4H-SiC (P63mc), Fe on Si's site, 4H polytype, hexagonal (h) Si site, charge -1, 5 unpaired electrons by r2SCAN + T-matrix (remark: not checked against measurements; the defect's scattering is probably a little low; a weak resonance can come from the cell's size; leaves out scattering by the defect's spin or reorientation) -> ν_res for phonon scattering 6.2 THz
C (carbon) (Fd-3m), substitutional bromine, charge state +1 by PBEsol (partly with r2SCAN force constants) + T-matrix (remark: not checked against measurements; from a small supercell, whose images affect the defect strongly; the force constants are rough) -> ν_res for phonon scattering 6.9 THz